Simulation summary

| Crystal | Space group | Method | Remark | Average electron effective mass [mₑ] |
|---|---|---|---|---|
| NaNbSe4Tl2 | No. 121 | vdW-DF-cx | doubtful | 0.91 |
| As2CaZn2 | No. 164 | WC | - | 0.19 |
| Na2LiMoF6 | Fm-3m | HISS | - | 0.61 |
| CN2Zn | No. 166 | LDA | - | 0.67 |
| AgAlCuS4Sc | No. 82 | r2SCAN | - | 1.62 |
| YHfTaO6 | P42nm | PBEsol | - | 1.56 |
| CdThBr6 | C2/m | rVV10 | - | 0.48 |
| Al2As3In3P2 | No. 160 | r2SCAN | - | 0.09 |
| FSeY | No. 187 | LDA | - | 0.25 |
| Cs2SnTe4Zn | No. 121 | r2SCAN+SOC | - | 0.45 |
| CdMg2SeTe3Zn | No. 25 | r2SCAN | - | 0.17 |
| ordered Rb0.8Cs0.2H | No. 166 | TM | - | 0.56 |
| AuH2I4Rb | No. 23 | r2SCAN+D4 | - | 0.41 |
| Al3As7B2Ga2 | No. 160 | r2SCAN+D3(BJ) | - | 0.12 |
| Al2TeS | C2/m | r2SCAN+D3(BJ)-ATM | - | 0.46 |
| ordered Mg0.5Hg0.5Te | No. 156 | rev-vdW-DF2 | doubtful: the gap is so narrow that the bands may be inverted | 0.03 |
| AlCLaO | No. 186 | PBEsol | - | 0.52 |
| Ca2Mg6N6Sr | No. 162 | r2SCAN | - | 0.24 |
| NiAl2S4 | C2/m | rVV10 | - | 1.32 |
| GaAl2BN4 | I-42m | vdW-DF2 | - | 0.38 |
| ordered Ga0.2Al0.8P | No. 160 | r2SCAN | - | 0.33 |
| AgBaSbSe3 | No. 11 | PBEsol | - | 0.26 |
| InGaGe2O7 | Imma | r2SCAN+D3(BJ) | - | 0.23 |
| BaSrAuP | F-43m | WC | - | 0.14 |